Relaxed structures from a DFT study of N on O's site near the interface of amorphous HfO2 on amorphous In3GaZn2O8

They can include metastable forms and reference structures, such as a clean host or a free molecule. Learned potentials proposed many of the starting structures, and made any amorphous part.

A periodic cell (Ga20Hf80In60NO319Zn40, net moment 1 μB), relaxed in HSE06:
520
Lattice="11 11 0 -11 11 0 0 0 26.6804" pbc="T T T"
O 4.338 5.782 0.329
In 1.717 9.24 0.266
O 4.338 16.784 0.323
In 1.71 20.243 0.263
O -5.961 11.038 0.527
O 5.04 11.03 0.531
O -7.53 8.289 0.709
O 3.478 8.289 0.719
Ga 0.831 4.079 0.751
Ga 0.827 15.074 0.758
O -0.495 5.395 0.917
O -0.498 16.393 0.925
In -1.362 1.827 0.954
In -1.358 12.822 0.961
O 0.408 7.784 1.116
Zn -5.938 12.895 1.103
Zn 5.061 12.886 1.108
O 0.404 18.784 1.116
O -3.971 5.318 1.426
Zn -4.1 7.407 1.425
Zn 6.899 7.397 1.423
O -3.969 16.311 1.435
O -3.57 9.671 1.464
O 7.419 9.676 1.47
O -2.144 7.359 1.566
O -2.149 18.359 1.57
In -1.393 9.401 1.794
In -1.4 20.402 1.793
O 0.595 2.593 1.909
In -6.162 9.522 1.944
O 0.693 10.215 1.895
In -9.105 11.947 1.917
In 1.902 11.941 1.922
O 0.598 13.585 1.918
O 0.684 21.219 1.891
O 1.937 5.069 1.968
In 4.848 9.523 1.961
O 1.935 16.067 1.967
In 3.656 6.531 2.107
In 3.653 17.53 2.1
Zn -3.79 11.424 2.278
Zn 7.208 11.42 2.302
In -2.108 5.278 2.351
Ga 0.729 6.463 2.403
O -7.45 13.164 2.42
O 3.554 13.154 2.436
Zn -5.068 15.14 2.448
Zn 5.93 15.136 2.426
In -2.106 16.273 2.364
Ga 0.726 17.461 2.402
O -1.772 11.413 2.486
O 9.225 11.418 2.481
O -4.562 13.294 2.517
O 6.442 13.291 2.511
O -1.832 3.217 2.774
O -5.633 7.633 2.752
O 5.374 7.63 2.76
O -1.831 14.211 2.79
O -7.904 10.414 2.908
O 3.102 10.41 2.923
Zn 3.015 3.822 3.275
O 2.111 7.368 3.267
Zn 3.016 14.822 3.271
O 2.111 18.368 3.256
O 4.598 5.043 3.449
O 4.601 16.039 3.434
O -5.247 10.715 3.523
O 5.755 10.714 3.551
O -0.511 5.977 3.657
In 1.514 9.259 3.698
O -0.515 16.988 3.66
In 1.511 20.258 3.684
Zn -6.805 11.852 3.825
O -0.757 9.102 3.887
Zn 4.191 11.846 3.853
O -0.767 20.108 3.883
In -0.01 3.368 4.004
Zn -3.249 13.438 3.986
Zn 7.756 13.452 3.973
In -0.007 14.34 4.018
O -3.11 5.626 4.243
O 0.626 1.301 4.312
O 0.63 12.275 4.332
O -3.11 16.627 4.257
In -1.092 11.115 4.537
In 9.917 11.126 4.524
In -5.25 6.575 4.654
In 5.752 6.585 4.669
In -1.782 7.391 4.673
In -1.785 18.396 4.673
O 1.841 3.999 4.762
O -3.742 8.095 4.836
O 1.839 14.994 4.755
O 7.256 8.105 4.872
O -3.022 11.679 4.946
O 7.984 11.686 4.945
In -4.409 9.928 5.287
In 6.607 9.945 5.325
O -7.575 12.325 5.472
O 3.434 12.314 5.51
O -1.204 3.691 5.648
O 3.811 6.915 5.677
O -9.195 9.276 5.729
O -3.935 14.085 5.71
O 7.059 14.104 5.689
O -1.199 14.683 5.662
O 3.807 17.891 5.664
O 1.817 9.313 5.751
Ga -2.916 4.662 5.86
Ga -2.918 15.649 5.871
In 2.593 5.264 6.225
In -9.512 12.141 6.249
In 2.586 16.25 6.225
O -6.311 9.701 6.277
O 4.713 9.717 6.321
In 1.495 12.082 6.271
O -4.694 5.524 6.353
O -4.693 16.515 6.358
Ga -7.688 8.452 6.495
Ga 3.326 8.477 6.518
O 10.619 11.022 6.531
O -1.116 7.907 6.555
O -0.399 11.014 6.551
O -1.121 18.902 6.557
Ga -6.797 11.393 6.864
Ga 4.238 11.414 6.914
Zn -5.507 14.581 6.872
Zn 5.501 14.605 6.882
Zn 0.287 9.16 6.991
In -3.419 12.379 6.98
In 7.608 12.43 6.955
Zn 0.29 20.162 6.977
O -3.6 10.306 7.158
O 7.411 10.366 7.207
O -5.485 12.548 7.372
O 5.549 12.578 7.401
O 3.83 4.263 7.497
O -2.201 5.309 7.463
O 1.015 5.507 7.49
O 3.822 15.255 7.501
O -2.207 16.284 7.486
O 1.01 16.485 7.496
In -0.44 3.975 7.671
In -0.436 14.953 7.677
O 0.828 2.252 7.924
O -8.308 11.287 7.88
O 2.723 11.288 7.922
O 0.807 13.214 7.941
Ga -1.865 18.025 7.949
Ga -1.87 7.044 7.953
O -1.938 2.308 8.073
O -1.975 13.292 8.101
Zn -4.644 6.061 8.172
Zn -4.649 17.049 8.173
O 2.788 19.095 8.228
O 2.811 8.107 8.251
In -0.726 11.56 8.599
In 10.286 11.571 8.571
O 7.526 7.549 8.743
O -3.477 7.558 8.748
O -4.678 15.049 8.802
O 6.325 15.084 8.812
O 0.486 9.768 8.873
O 0.464 20.759 8.862
Zn 1.47 6.713 8.984
Zn 1.464 17.71 8.98
In -4.002 9.694 9.073
In 7.022 9.66 9.091
O -0.599 7.009 9.292
O -0.6 18.007 9.29
Zn -5.65 12.255 9.383
Zn 5.413 12.322 9.418
Zn -8.89 12.923 9.361
Zn 2.123 12.922 9.358
In 4.299 4.45 9.547
In -8.384 9.783 9.503
In 2.612 9.784 9.533
In 4.299 15.462 9.547
O -6.13 10.322 9.582
O 4.997 10.391 9.58
O -3.792 11.933 9.581
O -1.94 9.988 9.735
O 9.028 10.041 9.736
O 7.279 12.252 9.73
In -2.986 14.365 9.722
In -2.988 3.358 9.752
O -0.972 4.228 9.794
O -5.741 6.419 9.827
O 5.274 6.395 9.834
O -0.956 15.228 9.809
O -7.025 13.44 9.881
O 3.971 13.45 9.891
O 2.662 5.646 10.251
Ga -0.493 8.781 10.266
O 2.656 16.647 10.256
Ga -0.497 19.797 10.261
O -0.582 1.196 10.52
O -0.67 12.216 10.559
O 1.316 8.015 10.712
O -8.693 11.435 10.735
O 2.274 11.443 10.747
O 1.317 19.019 10.7
Ga -1.207 5.893 10.784
Ga -1.197 16.91 10.79
In -3.994 7.063 10.976
In 7.011 7.053 10.991
In 3.782 7.17 11.13
O -4.393 9.08 11.127
In 3.773 18.179 11.124
O 1.65 2.957 11.187
O -3.002 5.265 11.161
O 6.63 9.065 11.15
In -2.59 11.48 11.228
O 1.635 13.96 11.187
O -2.978 16.28 11.183
O -1.841 7.647 11.34
In 8.516 11.58 11.25
O -1.829 18.672 11.328
O 3.561 9.136 11.54
Ga -5.889 10.106 11.543
Ga 5.153 10.123 11.543
In -0.392 3.024 11.583
O -7.48 9.119 11.629
In -0.397 14.04 11.586
N -2.655 13.599 11.713
O -2.489 2.703 11.769
Zn -10.246 11.382 11.845
Zn 0.712 11.387 11.853
In -7.439 12.907 11.918
In 3.546 12.91 11.923
O 4.058 4.057 12.099
In 2.039 4.774 12.111
O -0.191 9.675 12.1
O 4.042 15.057 12.113
In 2.035 15.777 12.114
O -0.187 20.685 12.086
O -0.126 5.22 12.17
O -5.577 11.861 12.202
O 5.41 11.877 12.223
O -0.129 16.22 12.177
O -5.601 6.746 12.538
O 5.413 6.748 12.541
In 1.335 8.318 12.784
In 1.353 19.336 12.775
Zn -2.953 4.214 12.904
Zn -2.886 15.166 12.908
O -2.951 10.62 13.048
O 8.057 10.694 13.022
In -1.861 8.762 13.108
In -1.86 19.799 13.09
O -0.165 1.518 13.16
O 2.606 6.588 13.167
O -0.183 12.556 13.159
O 2.579 17.581 13.193
Ga 5.007 5.084 13.253
Ga 4.978 16.093 13.268
O -8.369 12.004 13.564
O 2.614 12.008 13.568
O -5.79 9.849 13.679
O 5.207 9.853 13.671
O -4.564 15.096 13.78
O 6.395 15.093 13.8
O -0.281 7.478 13.867
O -0.279 18.499 13.856
O 1.247 3.929 13.952
Zn -5.12 8.041 13.979
Zn 5.883 8.047 13.981
O 1.246 14.94 13.964
O -3.268 7.695 14.09
O 7.744 7.753 14.104
Hf -4.623 11.401 14.206
Hf 6.366 11.414 14.209
Zn -7.613 10.363 14.336
Zn 3.378 10.371 14.333
O -1.799 4.59 14.419
Hf -0.02 5.566 14.376
O -1.783 15.612 14.425
Hf -0.003 16.598 14.385
Hf 1.209 2.027 14.687
O -8.761 8.77 14.67
O 2.248 8.764 14.651
Zn -1.2 11.745 14.702
Zn 9.799 11.748 14.704
Hf 1.204 13.043 14.694
O 4.345 5.297 14.987
O 4.328 16.303 15.006
O -5.768 12.929 15.086
O 5.217 12.925 15.098
Hf 3.145 6.99 15.336
Hf 3.143 17.998 15.348
O -10.494 10.963 15.394
O 0.502 10.956 15.381
O -2.913 11.468 15.385
O 8.084 11.46 15.386
Zn -2.707 6.706 15.581
Zn -2.698 17.723 15.573
O -0.537 2.45 15.667
O -6.098 7.978 15.675
O 4.902 7.973 15.672
O -0.541 13.447 15.674
O 1.499 5.908 15.822
Hf -5.154 14.899 15.759
Hf 5.828 14.899 15.772
O 1.5 16.917 15.842
O -5.119 10.771 16.184
O 5.875 10.768 16.185
O -8.519 13.394 16.23
O 2.473 13.387 16.237
O -0.982 5.949 16.254
O -7.867 10.733 16.291
O 3.128 10.725 16.288
O -0.976 16.964 16.26
Hf -1.736 3.865 16.441
O -4.047 5.45 16.395
O -3.494 13.817 16.386
O 7.492 13.811 16.387
Hf -1.727 14.877 16.442
O -4.031 16.454 16.384
Hf -9.612 9.746 16.673
Hf 1.38 9.743 16.673
Hf -6.639 12.227 16.841
Hf 4.352 12.216 16.851
O -3.351 7.943 17.064
O 7.649 7.943 17.067
Hf -5.18 8.94 17.203
Hf 5.819 8.937 17.201
O 2.491 7.835 17.259
Hf -3.204 11.928 17.315
Hf 7.791 11.923 17.315
O -6.298 14.395 17.334
O 4.677 14.396 17.346
O 2.502 18.839 17.278
O -0.196 8.298 17.378
O -0.191 19.304 17.385
O 0.144 4.121 17.604
Hf 0.657 6.426 17.642
O 0.148 15.123 17.607
O -1.522 10.696 17.667
O 9.475 10.696 17.669
Hf 0.66 17.434 17.66
Hf 2.019 3.324 17.911
Hf 2.025 14.326 17.919
O -1.745 2.091 18.241
O -2.359 4.665 18.219
O -2.355 15.665 18.222
Hf -1.951 8.818 18.342
O -5.043 12.277 18.324
O 5.953 12.276 18.327
O -1.744 13.088 18.25
Hf -1.951 19.819 18.343
Hf -3.915 6.028 18.357
O -5.681 7.397 18.435
O 5.317 7.398 18.432
Hf -3.909 17.029 18.35
O -6.494 9.9 18.529
O 4.503 9.902 18.526
O -3.77 10.029 18.523
O 7.228 10.03 18.523
O -9.701 10.685 18.472
O 1.296 10.683 18.47
O 2.192 5.191 18.71
O -7.624 12.906 18.676
O 3.372 12.896 18.682
O 2.193 16.191 18.721
O 0.908 2.143 19.126
O 0.908 13.144 19.13
Hf -0.505 0.577 19.226
Hf -0.506 11.576 19.229
O -5.011 15.82 19.334
O 5.986 15.817 19.339
Hf -0.943 3.69 19.436
Hf -7.374 8.154 19.39
Hf 3.63 8.156 19.395
Hf -5.745 14.004 19.445
Hf -0.94 14.688 19.44
O -0.303 5.893 19.505
O -2.644 7.2 19.5
Hf 5.249 14.002 19.451
O -0.305 16.889 19.513
O -2.643 18.199 19.5
O 1.518 7.735 19.751
O 1.51 18.731 19.751
O -0.972 9.501 19.996
Hf -5.096 10.702 20.032
Hf 5.902 10.703 20.031
O -0.974 20.504 19.997
Hf -8.492 11.688 20.082
Hf 2.505 11.687 20.09
O 6.833 13.45 20.517
O -4.167 13.45 20.517
Hf 1.539 5.794 20.634
Hf 1.538 16.793 20.643
O -1.158 1.954 20.701
O -2.277 4.512 20.735
O 3.636 6.57 20.658
O -8.276 9.724 20.74
O 2.725 9.725 20.744
O -6.477 12.042 20.723
O 4.523 12.043 20.728
O -1.158 12.953 20.707
O -2.275 15.51 20.738
O 3.632 17.574 20.664
O -5.921 9.039 20.911
O 5.076 9.036 20.908
O 0.496 4.005 21.03
O -10.351 11.199 20.999
O 0.647 11.197 21.002
O 0.496 15.003 21.037
Hf -1.689 6.355 21.138
Hf -1.691 17.352 21.142
Hf 0.716 9.087 21.191
O -6.69 14.696 21.151
O 4.305 14.695 21.155
Hf 0.715 20.089 21.191
O -3.67 10.645 21.386
O 7.325 10.643 21.386
O -8.689 12.935 21.713
O 2.309 12.933 21.719
O 0.116 6.994 21.881
O 0.114 17.992 21.886
Hf -3.508 14.498 22.003
Hf 7.491 14.5 22.001
Hf 0.33 2.158 22.073
O -2.946 7.617 22.102
Hf 0.329 13.157 22.079
O -2.949 18.616 22.103
Hf 4.398 5.497 22.229
Hf 4.397 16.499 22.233
O -4.585 5.219 22.393
O -4.585 16.218 22.394
O 2.264 5.646 22.534
O 2.263 16.645 22.541
Hf -7.091 9.149 22.595
Hf 3.91 9.147 22.599
Hf -2.781 9.531 22.667
Hf 8.217 9.529 22.666
Hf -6.84 13.155 22.652
Hf 4.16 13.156 22.657
O 1.972 8.571 22.823
O -0.767 9.412 22.798
O 1.969 19.571 22.821
O -0.767 20.413 22.796
O -2.137 5.368 23.077
O -6.788 11.045 23.119
O 4.211 11.043 23.123
O -2.138 16.369 23.082
O -2.104 2.625 23.279
O -6.201 7.381 23.274
O 4.804 7.38 23.273
O -4.802 13.367 23.263
O 6.198 13.368 23.262
O -2.105 13.624 23.284
O 4.04 4.056 23.636
O 4.041 15.056 23.641
O 0.603 0.688 23.718
O 0.605 11.686 23.722
O 0.427 3.258 23.813
Hf -3.727 6.592 23.8
Hf 1.356 6.875 23.821
O 0.426 14.257 23.82
Hf -3.731 17.592 23.803
Hf 1.351 17.878 23.824
O 8.622 10.918 24.248
O -3.71 8.651 24.266
O 7.29 8.652 24.266
O -2.377 10.918 24.253
Hf -1.279 4.222 24.55
O -7.787 12.834 24.56
O 3.214 12.834 24.565
Hf -1.281 15.221 24.555
Hf -0.479 10.257 24.689
Hf -3.46 12.709 24.677
Hf 7.543 12.708 24.673
Hf -0.481 21.26 24.687
O -7.245 9.213 24.844
O 3.755 9.21 24.849
O -0.059 5.919 24.907
O -4.857 11.2 24.943
O 6.141 11.202 24.944
O -0.062 16.92 24.913
O -5.235 5.816 25.002
O 5.762 5.812 25.006
O 2.816 6.316 25.043
O 2.813 17.317 25.045
O 0.597 8.515 25.24
O 0.592 19.517 25.238
Hf 1.172 1.913 25.254
Hf -6.867 11.128 25.263
Hf 4.132 11.126 25.266
Hf 1.172 12.912 25.259
O -2.961 3.514 25.482
O -2.576 6.252 25.481
O -2.96 14.514 25.488
O -2.581 17.252 25.485
Hf 3.853 4.347 25.603
Hf -6.505 7.403 25.585
Hf 4.496 7.401 25.592
Hf 3.848 15.347 25.607
Hf -3.694 9.899 26.072
Hf 7.303 9.901 26.075
O -0.149 0.585 26.188
O -0.404 3.131 26.205
O -1.692 9.157 26.215
O -0.148 11.582 26.192
O -0.405 14.129 26.213
O -1.696 20.159 26.219
O 2.164 3.522 26.277
Zn -4.236 4.697 26.303
O 2.162 14.519 26.284
Zn -4.235 15.696 26.309
Hf -0.968 7.116 26.362
O -5.729 14.199 26.401
O 5.265 14.203 26.415
Hf -0.973 18.116 26.367
O -8.623 11.297 26.499
O 2.379 11.296 26.504
O -4.956 8.318 26.555
O 6.05 8.31 26.555
O -3.044 11.97 26.635
O 7.958 11.97 26.626
